Calculated properties

crystal	space group	theory	remark	ρa(673 K), phonon-limited [μΩ cm]	electrical resistivity due to phonon scattering at 673 K, current along c [μΩ cm]	orientationally averaged phonon-limited resistivity at 673 K [μΩ cm]
SrAg5	P6/mmm	PBEsol + Boltzmann transport	the same calculation in r2SCAN missed its lab check	20.9	10.2	15.5
6R-CaSi2	R-3m	RPBE + Boltzmann transport	the same calculation in r2SCAN missed its lab check	72.9	74.7	73.5